With r2SCAN+rVV10, we obtain for Rb2MgCl4 (space group I4/mmm) a hole self-trapping energy of 0.92 eV and a depth of the self-trapped hole's level of 2.60 eV.
With HSE, we obtain for orthorhombic HgO4S (space group Pmn21) a calculated least direct gap of 3.81 eV.
With HSE (33% exact exchange) defect energies in mass action, we obtain for ZnTe containing 10^17.9 P atoms/cm³, grown at 750 °C and anion richness 0.55 (0 = anion-poor, 1 = anion-rich) a log10 of the holes per cm³ of 17.78 and a log10 of the compensating charge per cm³ of 12.01.
With r²SCAN, we obtain for tetragonal Ga2LaRh2 (space group P4/nmm) an energy of formation of -0.89 eV/atom.